First-principles data

Q: What does HSE06 give for BaAg2GeSSe3 (Cm) (-2.25% uniaxial strain along [100])?
A: The volume is 26.0 Å³/atom.

Task: estimate the HSE06 result for EuCu$_{4}$P$_{3}$ (P4/mmm, #123).
Answer: theoretical band gap 0.00 eV

Task: estimate the BLYP result for Ge6Se5Te (C2/m) (at 2 GPa).
Answer: volume 25.7 Å³/atom

Q: What does PBEsol+SOC give for CuAl$_{2}$O$_{4}$ (P$\bar{4}$2m, #111)?
A: The magnetic moment is 0.14 μB/atom.